Simulation summary

amorphous C84H16 at 2.822 g/cm³; r2SCAN+rVV10 (remark: a learned potential made the glass); Young's modulus: 540.068 GPa; mean coordination: 3.605; mean bond length: 1.506 Å; formation energy: 0.461 eV/atom; pressure: 15.074 GPa
a-Al0.4286N0.1429O0.4286, silicon replacing aluminum, site-averaged; r2SCAN meta-GGA (remark: the same calculation in HSE06 failed its lab check in oxides; a learned potential made the glass); transition level above valence band (+1/0): 3.72 eV; transition level above valence band (0/-1): 2.97 eV; transition level above valence band (+1/-1): 3.34 eV
a-ZnO-Ga2O3-GeO2-SiO2 (13 mol% Ga2O3, 9 mol% GeO2 and 9 mol% SiO2, balance ZnO); r2SCAN with HSE06's shift (remark: a learned potential made the glass); refractive index at 633 nm: 1.893
a-Al2O3-HfO2-ZrO2 (37 mol% Al2O3 and 19.2 mol% ZrO2, balance HfO2); r2SCAN+rVV10 (remark: a learned potential made the glass; this method failed its lab check; its conductivities tend to be low); Allen-Feldman thermal conductivity (100 K): 0.399 W/(m K); Allen-Feldman thermal conductivity (150 K): 0.600 W/(m K); Allen-Feldman thermal conductivity (200 K): 0.758 W/(m K); Allen-Feldman thermal conductivity (250 K): 0.877 W/(m K); Allen-Feldman thermal conductivity (400 K): 1.08 W/(m K); Allen-Feldman thermal conductivity (500 K): 1.14 W/(m K)
a-Zr0.84Ti0.16O2; r2SCAN+rVV10 (remark: a learned potential made the glass); electronic dielectric constant: 4.84; static dielectric constant: 25.5
a-Hf0.74Ti0.26O2; r2SCAN+rVV10 (remark: a learned potential made the glass; this method failed its lab check; its conductivities tend to be low); Allen-Feldman thermal conductivity (600 K): 1.05 W/(m K)
a-ZnO-Al2O3-Ga2O3 (22.7 mol% Al2O3 and 10.7 mol% Ga2O3, balance ZnO); r2SCAN+rVV10 (remark: a learned potential made the glass); density: 4.600 g/cm³; Young's modulus: 113.947 GPa; mean coordination of the cations: 4.311; mean bond length: 1.902 Å; formation energy: -2.258 eV/atom
a-HfO2-Ta2O5-SiO2-Nb2O5 (32.9 mol% SiO2, 18.3 mol% Ta2O5 and 3.7 mol% Nb2O5, balance HfO2); r2SCAN with HSE06's shift (remark: a learned potential made the glass); computed Tauc gap: 4.743 eV; refractive index at 633 nm: 1.944